crystal	space group	system	functional	mean outward displacement of first-shell atoms from the defect site [Å]	max. displacement of host atoms [Å]
Nb4AsP3	Cm	neutral P vacancy (site 2 of 3), 24-atom cell	DFT-PBE	0.019	0.047
ordered Mg₀.₇₅Cd₀.₂₅	P6₃/mmc	neutral Mg antisite on the Cd site, cell size N_atoms = 24	DFT-PBE	0.011	0.016
TiMo₂SiC₄	P3m1	neutral Mo vacancy (site 3 of 4), cell size N_atoms = 48	DFT-r2SCAN	0.245	0.310
CdZn2O3	Cm	neutral Cd-on-Zn antisite (site 2 of 4), 36-atom cell	DFT-PBEsol	0.189	0.210
CaCN2	C2/m	neutral Ca vacancy, under -0.5% of biaxial strain in the (0001) plane, 32-atom cell	DFT-PBEsol	0.243	0.251
AuAgTe4	P2/c	neutral Te vacancy (3-fold site), 24-atom cell	DFT-PBEsol	0.119	0.265
FeSi-type RuSi	P213	neutral Ru-on-Si antisite, 32-atom cell	DFT-PBEsol	-0.006	0.258
In₃GaAl₂P₆	P4̄m2	neutral In antisite on the Al site, cell size N_atoms = 24	DFT-PBE	0.144	0.147
IrCoAl₂	P4/mmm	neutral Ir antisite on the Al site, cell size N_atoms = 32	DFT-PBEsol	0.014	0.080
Hf3TiS8	P2/m	neutral S vacancy (site 1 of 4), 24-atom cell	r2SCAN+D3(BJ)	0.087	0.108
ZnAl₆SnN₈	Pm	neutral N vacancy (site 4 of 6), cell size N_atoms = 32	DFT-PBE	0.029	0.273
ordered PbS₀.₆Se₀.₄	C2/m	neutral Se vacancy, cell size N_atoms = 30	DFT-r2SCAN	-0.108	0.118
pilsenite (Bi4Te3)	R-3m	neutral Te vacancy (3-fold site), 28-atom cell	PBE+D3(BJ)	-0.203	0.216
AlB5N6	P31m	neutral B vacancy (site 2 of 2), 36-atom cell	DFT-PBE	0.131	0.178
CsLuS₂	P6₃/mmc	neutral Lu vacancy, cell size N_atoms = 32	DFT-PBEsol	0.157	0.168
AlWRu	P3m1	neutral Al vacancy, cell size N_atoms = 27	DFT-r2SCAN	0.013	0.063